Crystal & Symmetry & System & Theory & Remark & Quadrupole coupling eQVzz/h of ⁶⁹Ga [MHz] & Net spin on the atom (in its Voronoi cell) [electrons] \\
\hline
wurtzite GaN & P6$_3$mc & nearest-neighbor V$_{\mathrm{Ga}}$–Si$_{\mathrm{Ga}}$ pair, charge 0, spin 1, about C1 symmetry, nucleus: Ga with 4 N at 1.93 to 1.95 Å, 3.89 Å from the atom with the most spin & PBEsol on HSE06 geometries & the ground state is unsure & 7.59 & 0.002 \\
InGaZnO4 & P2/m & interstitial O, Ga and Zn ordered in rows, charge +1, spin 1/2, about Cs symmetry, nucleus: Ga with 5 O at 1.87 to 2.04 Å, 2.04 Å from the atom with the most spin & r2SCAN on HSE06 geometries & the state is in doubt & 5.68 & -0.002 \\
beta-Ga2O3 & C2/m & vacancy of Ga, charge 0, spin 1/2, on the Ga site with 4 O at a mean 1.84 Å, about C1 symmetry, nucleus: Ga with 5 O at 1.87 to 2.08 Å, part of the defect, 3.19 Å from the atom with the most spin & PBEsol on HSE06 geometries & this charge is never the stable one & -26.0 & -0.001 \\